Computed values

[r2SCAN meta-GGA] Pt9CuSn2 [P4/mmm, no. 123]: mean density of states in a window of roughly ±0.4 eV centred on E_F = 0.721 states/eV per atom